cubic Bi3FeO (space group Pm-3m), constrained to the Bi3GaO lattice
functional: r2SCAN
remark: doubtful
lowest zone-center optical phonon frequency (negative if imaginary): -90.83 1/cm

orthorhombic aluminium tetraoxycarbide (space group Cmc2_1), uniaxial strain ∥ [001]: +2.25%, transverse dimensions constant
functional: HSE06
lowest zone-center optical phonon frequency (negative if imaginary): 160.7 1/cm

tetragonal HfZrZnIn (space group P4mm), constrained to the HfTiZnIn lattice
functional: PBEsol
lowest zone-center optical phonon frequency (negative if imaginary): 101.4 1/cm

hexagonal LaPdAs (space group P6_3/mmc)
functional: r2SCAN
lowest zone-center optical phonon frequency (negative if imaginary): 33.34 1/cm

orthorhombic Li2GeSSe2 (space group Cmc2_1)
functional: PBE0-1/3
lowest zone-center optical phonon frequency (negative if imaginary): 58.20 1/cm

tetragonal CuTi2As3 (space group P-4m2), constrained to the CuHf2As3 lattice
functional: HSE06
lowest zone-center optical phonon frequency (negative if imaginary): 60.20 1/cm

orthorhombic NiSn (space group Cmcm)
functional: SevenNet-l3i5 (machine-learned potential)
lowest zone-center optical phonon frequency (negative if imaginary): 92.15 1/cm

tetragonal Na2TlPO4 (space group I-42m)
functional: PBEsol
remark: doubtful
lowest zone-center optical phonon frequency (negative if imaginary): 26.23 1/cm